Crystal & System & Theory & Remark & Wavenumber of the stiffest harmonic H mode [cm⁻¹] & net atomic charge of H from Bader analysis [e] \\
\hline
interstitial H in amorphous In-Sn-Zn oxide (In:Sn:Zn = 4:1:1) & charge -1, with H bonded to In at 1.75 Å, In at 2.07 Å, and 2.25 Å from the nearest O & DFT-r2SCAN & a learned potential made the glass; this method's wavenumbers just missed their lab check & 1733 & -0.42 \\
H interstitial in amorphous In-Sn-Zn-O (In:Sn:Zn = 1:1:1) & H attached to Zn (1.63 Å) and a second Zn (1.64 Å), 2.60 Å from the closest O, charge state q = -1 & DFT-r2SCAN & a learned potential made the glass; this method's wavenumbers just missed their lab check & 1811 & -0.43 \\
one H substituting for O in amorphous In-W-Zn oxide (In:W:Zn = 3:1:2) & q = -1, d(H–Zn) = 1.68 Å, d(H–In) = 1.90 Å, d_min(H···O) = 2.65 Å & DFT-r2SCAN & a learned potential made the glass; this method's wavenumbers just missed their lab check & 1578 & -0.46 \\
interstitial H in amorphous In2O3 (in cells of 150 atoms) & charge -1, with H bonded to In at 1.82 Å, In at 2.25 Å, and 2.46 Å from the nearest O & DFT-r2SCAN & a learned potential made the glass; this method's wavenumbers just missed their lab check & 1523 & -0.44 \\
H interstitial in an amorphous In-La mixed oxide (In:La = 5:1 by moles of metal) & defect charge -1, H lying 2.67 Å from the closest O and bound to In at 1.94 and 1.94 Å and to La at 2.77 Å & DFT-r2SCAN & a learned potential made the glass; this method's wavenumbers just missed their lab check & 1457 & -0.50 \\
one H substituting for O in amorphous In-Si-Zn oxide (In:Si:Zn = 3:1:2) & H attached to Zn (1.55 Å) and a second Zn (1.98 Å), 2.59 Å from the closest O, charge state q = -1 & DFT-r2SCAN & a learned potential made the glass; this method's wavenumbers just missed their lab check & 1793 & -0.40 \\
an O vacancy holding one H in amorphous In-Sb oxide (In:Sb = 5:1) & charge +1, with H bonded to Sb at 1.79 Å, In at 2.17 Å, and 2.43 Å from the nearest O & DFT-r2SCAN & a learned potential made the glass; this method's wavenumbers just missed their lab check & 1536 & -0.40 \\
O vacancy holding one H in amorphous In-Ta oxide (In:Ta = 5:1) & defect charge -1, H lying 2.45 Å from the closest O and bound to In at 1.99 and 2.16 Å and to Ta at 2.22 Å & DFT-r2SCAN & a learned potential made the glass; this method's wavenumbers just missed their lab check & 1270 & -0.55 \\